{"formula": "FrOCN", "sg": "Ima2", "xc": "r²SCAN shifted to the HSE06 gap", "energy at which direct absorption first reaches 1 per micrometre [eV]": 6.14, "theoretical absorption threshold measured from the band-gap energy [eV]": 0.68, "energy at which direct absorption first reaches 10 per micrometre [eV]": 7.35, "589 nm absorption coefficient due to k-conserving transitions [per μm]": 0.00, "ideal solar cell efficiency η (thickness L = 0.5 μm, direct absorption) [%]": 0.0}